[optB88-vdW//r2SCAN+rVV10] clean, unfunctionalized surface of amorphous HfO2, reaction Ru(tmm)(CO)3 → RuC7H6O3* (in which its C bonds to the surface's O; Ru(tmm)(CO)3 = tricarbonyl(trimethylenemethane)ruthenium), A = 1.19 nm² per cell (remark: not checked against measurements; one patch of a glass that a learned potential made): reaction energy from the separated reactants to the adsorbed products = -1.23 eV
[r2SCAN+rVV10] a-SiO2 with a surface OH coverage of 4.1 per nm², reaction O-H* + Ta(NtBu)(NMe2)3 → O-Ta(NHtBu)(NMe2)3* (Ta(NtBu)(NMe2)3 = (tert-butylimido)tris(dimethylamido)tantalum) at a full inhibitor layer of (dimethylamino)trimethylsilane (bound by SiMe3(NMe2) + H* → SiC3H9* + C2H7N; 2.8 per nm²), less one molecule per cell,, A = 1.45 nm² per cell (remark: not checked against measurements; one patch of a glass that a learned potential made; the slab has a lower form): reaction energy from the separated reactants to the adsorbed products = -1.29 eV
[transition-state theory on optB88-vdW//r2SCAN+rVV10] bare TiN(100), reaction C3H7Cl2Si* + H2 → C3H8Cl2Si + H* at a full inhibitor layer of trichloro(propyl)silane (bound by Si(nPr)Cl3 → SiC3H7Cl2* + Cl*; 1.7 per nm²), 1.78 nm² cell, gas at 10 Pa (remark: r2SCAN+rVV10 missed its lab check on layers' densities and losses; the loss may only thin the layer): log10 of the net rate per site in s⁻¹ at 150 °C, ignoring competing reactions = -17.2, log10 of the net rate per site in s⁻¹ at 250 °C, ignoring competing reactions = -12.5, log10 of the net rate per site in s⁻¹ at 350 °C, ignoring competing reactions = -9.3, log10 of the net rate per site in s⁻¹ at 450 °C, ignoring competing reactions = -7.0